PBE0-D3(BJ)//ωB97X-D3(BJ) gives gaseous NiH(dmap) (name: (1-dimethylamino-2-propoxo)hydridonickel) (remark: not checked against measurements; the ion is at best metastable) an adiabatic ionization potential of 7.85 eV.
ωB97M-V//ωB97X-D3(BJ) gives gaseous SbH(NHtBu) (name: (tert-butylamido)hydridoantimony) (remark: not checked against measurements) an adiabatic ionization potential of 6.74 eV.
CCSD(T)//ωB97X-D3(BJ) predicts that gaseous Mn(OH)(CO)3 (name: tricarbonyl(hydroxo)manganese) (remark: not checked against measurements; a large triples correction) has an adiabatic ionization potential of 7.38 eV.
ωB97M-V//ωB97X-D3(BJ) gives gaseous Hf(OMe)3(PMe3) (name: trimethoxo(trimethylphosphine)hafnium) (remark: not checked against measurements) an adiabatic ionization potential of 3.88 eV.
ωB97M-V//ωB97X-D3(BJ) gives gaseous TiCl2(Me-amd) (name: dichloro(N,N'-dimethylacetamidinato)titanium) (remark: not checked against measurements) an adiabatic ionization potential of 7.01 eV.
ωB97M-V//ωB97X-D3(BJ) predicts that gaseous InCl(hmds) (name: (bis(trimethylsilyl)amido)chloroindium) (remark: not checked against measurements) has an adiabatic ionization potential of 6.62 eV.
PBE0-D3(BJ)//ωB97X-D3(BJ) gives gaseous Cu(Me-amd)2 (name: bis(N,N'-dimethylacetamidinato)copper) (remark: not checked against measurements; a ground state's spin is unsure) an adiabatic ionization potential of 6.69 eV.
CCSD(T)//ωB97X-D3(BJ) predicts that gaseous BMe2(NC4H8) (name: dimethyl(pyrrolidino)borane) (remark: not checked against measurements) has an adiabatic ionization potential of 8.30 eV.